{"compound": "iPr-dad adsorbed on Al/Ni-terminated NiAl(110)", "system": "iPr-dad: 1,4-diisopropyl-1,4-diazabutadiene", "method": "rev-vdW-DF2", "shortest N-Al distance (adsorbate N, surface Al) [angstrom]": 1.93, "shortest N-Ni distance (adsorbate N, surface Ni) [angstrom]": 2.06, "shortest C-Ni distance (adsorbate C, surface Ni) [angstrom]": 2.08, "max. C-C bond length (adsorbate) [angstrom]": 1.53, "maximum C-N bond length within the adsorbate [angstrom]": 1.50}